Simulation summary

When an isolated pair of neutral Ir and Au atoms (lowest electronic state found, relative to the separate atoms) is calculated with scalar-relativistic ωB97M-V (remark: not checked against measurements), the E_int at R = 0.45 Å is 7966.4 eV, the E_int at R = 0.5 Å is 5532.3 eV, the E_int at R = 0.6 Å is 2846.5 eV, the E_int at R = 0.7 Å is 1580.7 eV, the E_int at R = 0.8 Å is 914.7 eV and the E_int at R = 0.9 Å is 545.0 eV. When an isolated pair of neutral Br and Cd atoms (lowest electronic state found, relative to the separate atoms) is calculated with scalar-relativistic Hartree-Fock (remark: not checked against measurements), the E_int at R = 0.3 Å is 10128.0 eV, the E_int at R = 0.35 Å is 6852.5 eV, the E_int at R = 0.4 Å is 4865.4 eV, the E_int at R = 0.45 Å is 3428.7 eV, the E_int at R = 0.5 Å is 2459.9 eV and the E_int at R = 0.6 Å is 1379.0 eV. We ran scalar-relativistic MP2 on an isolated pair of neutral Ar and Cd atoms (lowest electronic state found, relative to the separate atoms) (remark: not checked against measurements) and found that its E_int at R = 1.4 Å is 29.09 eV, its E_int at R = 1.5 Å is 20.25 eV, its E_int at R = 1.6 Å is 14.18 eV, its E_int at R = 1.8 Å is 7.132 eV, its E_int at R = 2 Å is 3.734 eV and its E_int at R = 2.2 Å is 2.019 eV. We ran scalar-relativistic CCSD(T) on an isolated pair of neutral Rb and Pd atoms (lowest electronic state found, relative to the separate atoms) (remark: not checked against measurements) and found that its E_int at R = 0.45 Å is 3474.0 eV, its E_int at R = 0.5 Å is 2493.8 eV, its E_int at R = 0.6 Å is 1398.2 eV, its E_int at R = 0.7 Å is 842.6 eV, its E_int at R = 0.8 Å is 517.2 eV and its E_int at R = 0.9 Å is 314.4 eV. When a single gas-phase pair of neutral Mo and Os atoms (lowest electronic state found, relative to the separate atoms) is calculated with scalar-relativistic Hartree-Fock (remark: not checked against measurements), the E_int at R = 0.8 Å is 651.9 eV, the E_int at R = 0.9 Å is 385.8 eV and the E_int at R = 1 Å is 231.0 eV. We ran scalar-relativistic LDA on a single gas-phase pair of neutral Na and K atoms (lowest electronic state found, relative to the separate atoms) (remark: not checked against measurements) and found that its E_int at R = 0.9 Å is 82.92 eV, its E_int at R = 1 Å is 58.74 eV, its E_int at R = 1.1 Å is 41.61 eV, its E_int at R = 1.2 Å is 28.95 eV, its E_int at R = 1.3 Å is 19.83 eV and its E_int at R = 1.4 Å is 13.47 eV. We ran scalar-relativistic r²SCAN on a single gas-phase pair of neutral He and Ba atoms (lowest electronic state found, relative to the separate atoms) (remark: not checked against measurements) and found that its E_int at R = 2.4 Å is 0.455 eV, its E_int at R = 2.6 Å is 0.334 eV, its E_int at R = 2.8 Å is 0.265 eV, its E_int at R = 3 Å is 0.218 eV, its E_int at R = 3.25 Å is 0.168 eV and its E_int at R = 3.5 Å is 0.124 eV. When an isolated pair of neutral Al and Ca atoms (lowest electronic state found, relative to the separate atoms) is calculated with scalar-relativistic CCSD(T) (remark: not checked against measurements), the E_int at R = 1.1 Å is 54.77 eV, the E_int at R = 1.2 Å is 37.13 eV, the E_int at R = 1.3 Å is 25.55 eV, the E_int at R = 1.4 Å is 18.10 eV, the E_int at R = 1.5 Å is 13.22 eV and the E_int at R = 1.6 Å is 9.910 eV. We ran scalar-relativistic CCSD(T) on a single gas-phase pair of neutral B and In atoms (lowest electronic state found, relative to the separate atoms) (remark: not checked against measurements) and found that its E_int at R = 0.4 Å is 971.0 eV, its E_int at R = 0.45 Å is 718.1 eV, its E_int at R = 0.5 Å is 543.6 eV, its E_int at R = 0.6 Å is 314.5 eV, its E_int at R = 0.7 Å is 183.5 eV and its E_int at R = 0.8 Å is 110.5 eV. We ran scalar-relativistic r²SCAN on an isolated pair of neutral Ge and Lu atoms (lowest electronic state found, relative to the separate atoms) (remark: not checked against measurements) and found that its E_int at R = 0.8 Å is 455.5 eV, its E_int at R = 0.9 Å is 276.4 eV, its E_int at R = 1 Å is 173.0 eV, its E_int at R = 1.1 Å is 109.6 eV, its E_int at R = 1.2 Å is 69.71 eV and its E_int at R = 1.3 Å is 44.46 eV. We ran scalar-relativistic ωB97M-V on a single gas-phase pair of neutral Sr and Sb atoms (lowest electronic state found, relative to the separate atoms) (remark: not checked against measurements) and found that its E_int at R = 2.2 Å is 2.522 eV, its E_int at R = 2.4 Å is 0.776 eV, its E_int at R = 2.6 Å is -0.199 eV and its E_int at R = 2.8 Å is -0.658 eV. When a single gas-phase pair of neutral H and Ga atoms (lowest electronic state found, relative to the separate atoms) is calculated with scalar-relativistic Hartree-Fock (remark: not checked against measurements), the E_int at R = 0.6 Å is 40.58 eV, the E_int at R = 0.7 Å is 24.97 eV, the E_int at R = 0.8 Å is 15.24 eV, the E_int at R = 0.9 Å is 8.814 eV, the E_int at R = 1 Å is 4.632 eV and the E_int at R = 1.1 Å is 1.924 eV. When a single gas-phase pair of neutral H and Ru atoms (lowest electronic state found, relative to the separate atoms) is calculated with scalar-relativistic r²SCAN (remark: not checked against measurements), the E_int at R = 1.2 Å is -0.696 eV and the E_int at R = 1.3 Å is -1.812 eV. We ran scalar-relativistic Hartree-Fock on a single gas-phase pair of neutral H and Mg atoms (lowest electronic state found, relative to the separate atoms) (remark: not checked against measurements) and found that its E_int at R = 0.05 Å is 2541.9 eV, its E_int at R = 0.07 Å is 1641.9 eV, its E_int at R = 0.1 Å is 998.3 eV, its E_int at R = 0.125 Å is 711.4 eV, its E_int at R = 0.15 Å is 527.5 eV and its E_int at R = 0.2 Å is 313.1 eV. We ran scalar-relativistic ωB97M-V on a single gas-phase pair of neutral Mg and Zn atoms (lowest electronic state found, relative to the separate atoms) (remark: not checked against measurements) and found that its E_int at R = 0.2 Å is 6886.3 eV, its E_int at R = 0.25 Å is 4388.7 eV, its E_int at R = 0.3 Å is 2870.5 eV, its E_int at R = 0.35 Å is 1942.2 eV, its E_int at R = 0.4 Å is 1357.4 eV and its E_int at R = 0.45 Å is 974.5 eV. When a single gas-phase pair of neutral Co and Xe atoms (lowest electronic state found, relative to the separate atoms) is calculated with scalar-relativistic PBE0 (remark: not checked against measurements), the E_int at R = 0.7 Å is 681.2 eV, the E_int at R = 0.8 Å is 419.2 eV, the E_int at R = 0.9 Å is 257.9 eV, the E_int at R = 1 Å is 158.9 eV, the E_int at R = 1.1 Å is 100.5 eV and the E_int at R = 1.2 Å is 65.85 eV. We ran scalar-relativistic PBE0 on a single gas-phase pair of neutral V and Cd atoms (lowest electronic state found, relative to the separate atoms) (remark: not checked against measurements) and found that its E_int at R = 0.6 Å is 1022.5 eV, its E_int at R = 0.7 Å is 575.5 eV, its E_int at R = 0.8 Å is 342.3 eV, its E_int at R = 0.9 Å is 214.2 eV, its E_int at R = 1 Å is 138.8 eV and its E_int at R = 1.1 Å is 92.04 eV. When an isolated pair of neutral Sc and Sn atoms (lowest electronic state found, relative to the separate atoms) is calculated with scalar-relativistic PBE0 (remark: not checked against measurements), the E_int at R = 2 Å is 1.816 eV, the E_int at R = 2.2 Å is -0.030 eV and the E_int at R = 2.4 Å is -1.129 eV. When a single gas-phase pair of neutral Kr and Hg atoms (lowest electronic state found, relative to the separate atoms) is calculated with scalar-relativistic CCSD(T) (remark: not checked against measurements), the E_int at R = 3 Å is 0.274 eV, the E_int at R = 3.25 Å is 0.104 eV and the E_int at R = 3.5 Å is 0.028 eV. When a single gas-phase pair of neutral Ne and As atoms (lowest electronic state found, relative to the separate atoms) is calculated with scalar-relativistic r²SCAN (remark: not checked against measurements), the E_int at R = 1 Å is 51.31 eV, the E_int at R = 1.1 Å is 31.86 eV, the E_int at R = 1.2 Å is 20.38 eV, the E_int at R = 1.3 Å is 13.48 eV, the E_int at R = 1.4 Å is 9.239 eV and the E_int at R = 1.5 Å is 6.582 eV. When a single gas-phase pair of neutral Ne and Ni atoms (lowest electronic state found, relative to the separate atoms) is calculated with scalar-relativistic CCSD(T) (remark: not checked against measurements), the E_int at R = 1 Å is 40.99 eV, the E_int at R = 1.1 Å is 24.43 eV, the E_int at R = 1.2 Å is 14.50 eV, the E_int at R = 1.3 Å is 8.669 eV, the E_int at R = 1.4 Å is 5.327 eV and the E_int at R = 1.5 Å is 3.361 eV. When a single gas-phase pair of neutral Be and Zr atoms (lowest electronic state found, relative to the separate atoms) is calculated with scalar-relativistic LDA (remark: not checked against measurements), the E_int at R = 0.1 Å is 10957.0 eV, the E_int at R = 0.125 Å is 7558.5 eV, the E_int at R = 0.15 Å is 5459.9 eV, the E_int at R = 0.2 Å is 3169.1 eV, the E_int at R = 0.25 Å is 2050.6 eV and the E_int at R = 0.3 Å is 1411.3 eV. We ran scalar-relativistic MP2 on a single gas-phase pair of neutral Cl and Cu atoms (lowest electronic state found, relative to the separate atoms) (remark: not checked against measurements) and found that its E_int at R = 0.2 Å is 9322.1 eV, its E_int at R = 0.25 Å is 5813.6 eV, its E_int at R = 0.3 Å is 3761.6 eV, its E_int at R = 0.35 Å is 2519.4 eV, its E_int at R = 0.4 Å is 1756.9 eV and its E_int at R = 0.45 Å is 1273.7 eV. We ran scalar-relativistic PBE0 on an isolated pair of neutral O and Cr atoms (lowest electronic state found, relative to the separate atoms) (remark: not checked against measurements) and found that its E_int at R = 0.125 Å is 9509.7 eV, its E_int at R = 0.15 Å is 6928.8 eV, its E_int at R = 0.2 Å is 3973.2 eV, its E_int at R = 0.25 Å is 2458.2 eV, its E_int at R = 0.3 Å is 1623.7 eV and its E_int at R = 0.35 Å is 1132.1 eV. When a single gas-phase pair of neutral S and Te atoms (lowest electronic state found, relative to the separate atoms) is calculated with scalar-relativistic PBE0 (remark: not checked against measurements; the basis may hold a barely bound electron too tightly), the E_int at R = 0.4 Å is 2795.4 eV. When a single gas-phase pair of neutral He and Cr atoms (lowest electronic state found, relative to the separate atoms) is calculated with scalar-relativistic r²SCAN (remark: not checked against measurements), the E_int at R = 0.05 Å is 9666.4 eV, the E_int at R = 0.07 Å is 6129.7 eV, the E_int at R = 0.1 Å is 3634.6 eV, the E_int at R = 0.125 Å is 2567.8 eV, the E_int at R = 0.15 Å is 1909.8 eV and the E_int at R = 0.2 Å is 1155.2 eV. We ran scalar-relativistic Hartree-Fock on a single gas-phase pair of neutral Be and Tl atoms (lowest electronic state found, relative to the separate atoms) (remark: not checked against measurements) and found that its E_int at R = 0.45 Å is 741.7 eV, its E_int at R = 0.5 Å is 551.3 eV and its E_int at R = 0.6 Å is 325.3 eV. We ran scalar-relativistic CCSD(T) on a single gas-phase pair of neutral In and Xe atoms (lowest electronic state found, relative to the separate atoms) (remark: not checked against measurements) and found that its E_int at R = 3.25 Å is 0.100 eV and its E_int at R = 3.5 Å is 0.009 eV. We ran scalar-relativistic PBE0 on a single gas-phase pair of neutral Xe and Hg atoms (lowest electronic state found, relative to the separate atoms) (remark: not checked against measurements) and found that its E_int at R = 1.5 Å is 48.00 eV, its E_int at R = 1.6 Å is 33.32 eV, its E_int at R = 1.8 Å is 16.58 eV, its E_int at R = 2 Å is 8.598 eV, its E_int at R = 2.2 Å is 4.631 eV and its E_int at R = 2.4 Å is 2.561 eV. When a single gas-phase pair of neutral Sc and Pb atoms (lowest electronic state found, relative to the separate atoms) is calculated with scalar-relativistic Hartree-Fock (remark: not checked against measurements; lacks spin-orbit coupling, which matters here), the E_int at R = 1 Å is 197.3 eV, the E_int at R = 1.1 Å is 134.2 eV, the E_int at R = 1.2 Å is 92.93 eV, the E_int at R = 1.3 Å is 64.91 eV, the E_int at R = 1.4 Å is 45.48 eV and the E_int at R = 1.5 Å is 32.07 eV. When a single gas-phase pair of neutral Ga and Xe atoms (lowest electronic state found, relative to the separate atoms) is calculated with scalar-relativistic r²SCAN (remark: not checked against measurements), the E_int at R = 0.3 Å is 9959.9 eV, the E_int at R = 0.35 Å is 6728.2 eV, the E_int at R = 0.4 Å is 4733.2 eV, the E_int at R = 0.45 Å is 3330.7 eV, the E_int at R = 0.5 Å is 2396.9 eV and the E_int at R = 0.6 Å is 1342.6 eV. When a single gas-phase pair of neutral Fe and Os atoms (lowest electronic state found, relative to the separate atoms) is calculated with scalar-relativistic PBE0 (remark: not checked against measurements; lacks spin-orbit coupling, which matters here), the E_int at R = 1.6 Å is 3.855 eV, the E_int at R = 1.8 Å is 0.201 eV and the E_int at R = 2 Å is -1.347 eV.